DFT results

We ran PBEsol on LaNb<sub>2</sub>Al<sub>4</sub> [I4/mmm] and found that its incompressibility is 108 GPa.
We ran PET-OMat-S (machine-learned potential) on Mn<sub>4</sub>Co<sub>4</sub>BiSb<sub>3</sub> [P-43m] and found that its incompressibility is 113 GPa.